Computed values

formula	space group	system	method	remark	result
Mn-doped Σ3 (111)[1-10] coherent twin grain boundary of fcc Cu	-	substitutional solute on the Cu site, 3.01 atoms nm⁻²	r2SCAN + Landauer transport	this method missed its lab check on pure metals' clean boundaries; the solute hardly binds there; the solute's site lies off the boundary plane; what a magnetic solute adds depends strongly on the functional; may not be converged	RA of the spin-up channel alone 0.0671 fΩ m²; spin-down resistance-area product 0.437 fΩ m²
the gas-phase ligand exchange Pt(MeCp)(CH3)3 + Si2H6 → PtH(MeCp)(CH3)2 + CH3SiH2SiH3	-	-	transition-state theory with Eckart tunneling on r2SCAN-D4//ωB97X-D3(BJ)	not checked against measurements; part of the path wasn't followed, so the barrier may be higher	log10 of the high-pressure-limit rate constant (cm³ molecule⁻¹ s⁻¹) at 100 °C -30.9; log10 of the high-pressure-limit rate constant (cm³ molecule⁻¹ s⁻¹) at 200 °C -27.6; log10 of the high-pressure-limit rate constant (cm³ molecule⁻¹ s⁻¹) at 300 °C -25.4; log10 of the high-pressure-limit rate constant (cm³ molecule⁻¹ s⁻¹) at 400 °C -23.8
interstitial Zn atom in fluorinated silicate glass (SiOF) containing 7% F	-	defect charge +2, EF at mid-gap, mean over cells (lowest-energy site in each)	HSE06 on r2SCAN geometries	not checked against measurements; the glass is a bond-switching model	incorporation energy relative to an isolated Zn atom 1.32 eV
vacant O site with hydrogen introduced, located close to where amorphous Al2O3 meets the (001) face of bixbyite In2O3	-	0.0 Å from interface 1, on the bixbyite In2O3 side	HISS	one site in one model; the passivant doesn't stay bonded at the defect; a nearby site is lower; a lower state of another sort isn't counted; not checked against measurements	passivation reaction energy Er w.r.t. molecular H2, with the Fermi level midway between the VBM and CBM of In2O3 in the bixbyite structure (negative values exothermic) -1.44 eV
melt-quenched amorphous InGaZnO4 (quench rate 3 K/ps)	-	In atom (bonded to 6 O; 3.97 Å from the defect) at interstitial H (charge -1; as H on metal; nearest metals Zn at 1.6 Å, Zn at 1.8 Å, Ga at 2.8 Å, Ga at 3.0 Å and In at 3.1 Å)	r2SCAN	such values missed their lab check, which had only other elements; a learned potential made the glass; usually not the lowest form at this charge	¹¹⁵In NQCC (C_Q) 172 MHz; ηQ 0.51
bare monoclinic HfO2(-111)	-	ordered monolayer of the phosphonic acid C8H19O3P (R-PO(OH)2 → RPO3H* + H*, R = octyl, H* on a surface anion)	BEEF-vdW on rev-vdW-DF2 geometries	not checked against measurements; a small difference, which magnifies errors; at one density or more, a proton has passed between the heads, so the equation gives their average form; at one density or more, protons moved, so the layer isn't quite the equation's product	reaction energy per additional molecule as coverage goes from 2.29 to 4.58 nm⁻² (negative if favourable) -1.5 eV
gas-phase reaction PH2(SH) → PH + H2S	-	-	transition-state theory on CCSD(T)//PBE0-D3(BJ)	not checked against measurements; the products need a change of spin	log10 of the first-order rate coefficient at the high-pressure limit, in s⁻¹, at 200 °C -13.5; log10 of the first-order rate coefficient at the high-pressure limit, in s⁻¹, at 300 °C -8.7; log10 of the first-order rate coefficient at the high-pressure limit, in s⁻¹, at 400 °C -5.4
wurtzite GaN	P63mc	Ru on Ga's site, with the pure elements as reservoirs	rev-vdW-DF2 with HSE06 band edges	not checked against measurements	ΔHf (EF = E_VBM + Eg/2) 3.89 eV; energetically most favorable charge state, Fermi level halfway between VBM and CBM 1 e
amorphous gallium-zinc oxide (1:1 Ga:Zn)	-	O atom (bonded to 2 Ga and 2 Zn; to 1 Ga and 2 Zn without the defect; 3.69 Å from the defect) at an O vacancy (charge +2; the missing O was bonded to 1 Ga and 2 Zn; nearest metals Ga at 1.8 Å, Zn at 2.1 Å, Zn at 2.2 Å, Ga at 3.2 Å and Zn at 3.5 Å)	r2SCAN	not checked against measurements; a learned potential made the glass; without the cell's charged background, about 0.2 eV higher per unit of positive charge; with the core hole its sign may differ	initial-state chemical shift of the O 1s binding energy from its mean in the defect-free film 0.00 eV; ΔEB(O 1s, initial state) with respect to the same site in the defect-free cell 0.34 eV
Al/Rh-terminated RhAl(110) with one Rh atom 4.3 Å below the surface replaced by O	-	O does not stay on-site when relaxed	BEEF-vdW on rescaled rev-vdW-DF2 geometries	the same calculation in rev-vdW-DF2 missed its lab check on pure metals; run without spin, though it may be magnetic	substitution energy of O for Rh (O referenced to gas-phase H2O minus H2, Rh to solid Rh) 3.01 eV
gas-phase dissociative ionization e⁻ + IrCp(PF3) → IrCp⁺ + PF3 + 2 e⁻	-	-	B2GP-PLYP-D3(BJ)//ωB97X-D3(BJ)	not checked against measurements; a ground state's spin is unsure	thermochemical onset at 0 K 9.37 eV
gas-phase dissociative ionization e⁻ + APTES → CH3CH2OSi(CH2CH2CH2)(OCH2CH3)2⁺ (rearranged) + NH2 + 2 e⁻	-	parent molecule: (3-aminopropyl)triethoxysilane	ωB97M-V//ωB97X-D3(BJ)	not checked against measurements	thermochemical onset at 0 K 9.14 eV